First-principles data

Crystal & Space group & System & Method & Remark & Result \\
\hline
rock-salt lanthanum phosphide & - & Li_i defect & r2SCAN+rVV10 with HSE06 band edges & Its formation energy is below zero at every Fermi level, so either the crystal takes up this defect in bulk, or a competing phase that would limit it isn't listed & transition level ε(+/0) measured from the VBM 0.12 eV; donor ionization energy (+/0) 0.00 eV \\
Ba3In4O9 & R32 & O vacancy & DD-RSH-CAM & further charges may be stable; The perfect crystal gains by a distortion that a defect or a carrier set off in another calculation, so it is probably unstable at 0 K, and these numbers are for the undistorted form & transition level ε(2+/+) measured from the VBM 3.39 eV; transition level ε(2+/+) measured down from the CBM 0.73 eV; transition level ε(+/0) measured from the VBM 3.51 eV; donor ionization energy (+/0) 0.61 eV \\
NbTaC (73.3% Nb) & Fm-3m & substitutionally disordered alloy & r²SCAN & - & cell volume per atom 11.2 Å³/atom \\
ordered AgAlSe0.5S1.5 & C2 & vanadium atom occupying an aluminum lattice site & r2SCAN with HSE06 band edges & - & luminescence band width at room temperature for capture of an electron by the defect with charge +1 0.28 eV \\